Calculated properties

According to r2SCAN, a MgRhSn2(10-1) slab [C2/m] has a vacuum work function of 3.84 eV.
At the optB86b-vdW level, HfTiTe [P4/nmm] shows a magnetization M of 0.00 Bohr magnetons per atom.